Computed values

- C12H12CuN2O8 [P-1]: r2SCAN+rVV10 shifted to the HSE06 gap long-wavelength limit of the optical refractive index n_∞ 1.70, ε_∞ 2.88, n(589 nm) 1.72, birefringence in the long-wavelength limit 0.399, birefringence at a wavelength of 589 nm 0.424, reciprocal dispersive power 37
- Ga2O4Sr [P2_1]: DFT-r2SCAN calculated minimum direct energy gap 3.72 eV